{"compound": "ordered TaAs0.5P0.5", "space_group": "Pmc21, No. 26", "method": "AM05", "ΔH_f [eV atom⁻¹]": -0.69}
{"compound": "CoHf2", "space_group": "P-3m1, No. 164", "method": "optB88-vdW", "ΔH_f [eV atom⁻¹]": -0.07}
{"compound": "Ga2InP2Sb", "space_group": "Cm, No. 8", "method": "OFR2", "remark": "doubtful: it includes the strain energy of another functional's geometry", "ΔH_f [eV atom⁻¹]": -0.22}
{"compound": "Ba2CuPd", "space_group": "R3m, No. 160", "method": "DFT-LDA", "remark": "doubtful: it includes the strain energy of another functional's geometry", "ΔH_f [eV atom⁻¹]": -0.25}
{"compound": "SnGe2Si2", "space_group": "Cm", "method": "GGA-PBEsol", "ΔH_f [eV atom⁻¹]": 0.06}
{"compound": "Pd2Ti", "space_group": "Immm, No. 71", "method": "PET-MAD-S 1.6 (machine-learned potential)", "remark": "doubtful: it relaxed to a cell whose proportions differ from the given one's by over 8%", "ΔH_f [eV atom⁻¹]": -0.66}
{"compound": "Ag3Co", "space_group": "I4/mmm", "method": "HSE", "remark": "not the ground state", "ΔH_f [eV atom⁻¹]": 0.07}
{"compound": "VNi3Se4", "space_group": "P-43m", "method": "vdW-DF-cx", "ΔH_f [eV atom⁻¹]": -0.43}
{"compound": "NiPtSi", "space_group": "P4/nmm, No. 129", "method": "MACE-MPA-0 (machine-learned potential)", "ΔH_f [eV atom⁻¹]": -0.62}
{"compound": "Co2GeS4", "space_group": "I-42m, No. 121", "method": "vdW-DF-cx", "remark": "doubtful: it includes the strain energy of another functional's geometry", "ΔH_f [eV atom⁻¹]": -0.37}
{"compound": "BiLiRuZr", "space_group": "F-43m, No. 216", "method": "HSE", "ΔH_f [eV atom⁻¹]": -0.55}
{"compound": "C2Pd", "space_group": "Pa-3, No. 205", "method": "SCAN", "remark": "doubtful: it includes the strain energy of another functional's geometry", "ΔH_f [eV atom⁻¹]": 1.07}
{"compound": "La3Pt6Cu2Au", "space_group": "C2/m", "method": "r²SCAN", "ΔH_f [eV atom⁻¹]": -0.68}
{"compound": "B2Ga3P5", "space_group": "R3m, No. 160", "method": "PET-OMat-S (machine-learned potential)", "ΔH_f [eV atom⁻¹]": -0.19}
{"compound": "Ba2ScSbO6", "space_group": "Fm-3m", "method": "GGA-PBEsol", "ΔH_f [eV atom⁻¹]": -2.83}
{"compound": "Al6NbPt3Ta2", "space_group": "Cmmm, No. 65", "method": "PET-OMat-S (machine-learned potential)", "ΔH_f [eV atom⁻¹]": -0.61}
{"compound": "MgPdRhY", "space_group": "F-43m, No. 216", "method": "SG4", "ΔH_f [eV atom⁻¹]": -0.67}
{"compound": "LaLuP2", "space_group": "P4/mmm, No. 123", "method": "PET-MAD-S 1.6 (machine-learned potential)", "ΔH_f [eV atom⁻¹]": -1.73}
{"compound": "AgCuCdSiTe4", "space_group": "I-4", "method": "OFR2", "ΔH_f [eV atom⁻¹]": -0.18}
{"compound": "LuN3W", "space_group": "P21/m, No. 11", "method": "HSE", "remark": "doubtful: it includes the strain energy of another functional's geometry", "ΔH_f [eV atom⁻¹]": -0.99}
{"compound": "Be2BiSb3Si2", "space_group": "C2, No. 5", "method": "HSE", "ΔH_f [eV atom⁻¹]": 0.08}
{"compound": "Cs2Te", "space_group": "Pnma, No. 62", "method": "WC", "remark": "doubtful: it includes the strain energy of another functional's geometry", "ΔH_f [eV atom⁻¹]": -1.03, "experimental value": "formation enthalpy -361.42 kJ/mol, or -1.2486 eV/atom (solution calorimetry)"}
{"compound": "ordered In0.2Ga0.8As", "space_group": "R3m, No. 160", "method": "PET-OMat-S (machine-learned potential)", "ΔH_f [eV atom⁻¹]": -0.29}
{"compound": "AlPSSn", "space_group": "P3m1, No. 156", "method": "r2SCAN+D3(BJ)", "ΔH_f [eV atom⁻¹]": -0.49}
{"compound": "Ta2NbIr", "space_group": "P4/mmm", "method": "PET-OMat-S (machine-learned potential)", "ΔH_f [eV atom⁻¹]": -0.37}
{"compound": "TiAlCo4", "space_group": "F-43m", "method": "rev-vdW-DF2", "remark": "doubtful: it includes the strain energy of another functional's geometry", "ΔH_f [eV atom⁻¹]": -0.32}
{"compound": "Ba3O9PbSnZr", "space_group": "P3m1, No. 156", "method": "r2SCAN+rVV10", "ΔH_f [eV atom⁻¹]": -2.75}
{"compound": "AgAuBi2O4", "space_group": "C2/m, No. 12", "method": "HSE", "ΔH_f [eV atom⁻¹]": -0.68}
{"compound": "AgK2LiO2", "space_group": "I4/mmm, No. 139", "method": "PBEsol+D3", "remark": "doubtful: it includes the strain energy of another functional's geometry", "ΔH_f [eV atom⁻¹]": -1.14}
{"compound": "LaPd2Sr", "space_group": "P4/mmm, No. 123", "method": "GAM", "ΔH_f [eV atom⁻¹]": -0.53}
{"compound": "Pd2AgSn", "space_group": "P4/mmm", "method": "SCAN", "remark": "doubtful: it includes the strain energy of another functional's geometry", "ΔH_f [eV atom⁻¹]": -0.28}
{"compound": "As3B4Bi3In2", "space_group": "P3m1, No. 156", "method": "r2SCAN+SOC", "ΔH_f [eV atom⁻¹]": 0.42}